Simulation summary

Within r2SCAN, Li5Si2As4 [C2/m] is found to have a reflectance at 450 nm of 33 %, a reflectance at 550 nm of 29 %, a reflectance at 633 nm of 23 % and a reflectance at 650 nm of 22 %.
Tb3Ni13B2 [P6/mmm] was studied in r2SCAN, where its reflectance at 450 nm equals 59 %, its reflectance at 550 nm equals 62 %, its reflectance at 633 nm equals 62 % and its reflectance at 650 nm equals 62 %.
Ag2Au5Zn2In [P4/mbm] was studied in r2SCAN, where its reflectance at 450 nm equals 74 %, its reflectance at 550 nm equals 81 %, its reflectance at 633 nm equals 80 % and its reflectance at 650 nm equals 81 %.
Cu4AgAl3 [Pmma] was studied in r2SCAN, where its reflectance at 450 nm equals 63 %, its reflectance at 550 nm equals 61 %, its reflectance at 633 nm equals 57 % and its reflectance at 650 nm equals 56 %.